{"formula": "Cl3 K1 Na2", "sg": "Immm", "case": "(010) facet, slab thickness = 11.8 Å", "xc": "PBE", "remark": "doubtful: it includes the strain energy of another functional's geometry", "surface energy σ [J/m^2]": 0.10}
{"formula": "Sc1 Sn3", "sg": "P63/mmc", "case": "(0001) facet, slab thickness = 5.6 Å", "xc": "PBEsol", "surface energy σ [J/m^2]": 0.48}
{"formula": "zinc-blende AlP", "sg": "F-43m", "case": "(110) surface, 11.6 Å film", "xc": "r2SCAN+D3(BJ)", "remark": "doubtful: it includes the strain energy of another functional's geometry", "surface energy σ [J/m^2]": 1.20}
{"formula": "Cd3 Mg1 O4", "sg": "Amm2", "case": "(010) facet, slab thickness = 12.9 Å", "xc": "PBEsol", "surface energy σ [J/m^2]": 0.78}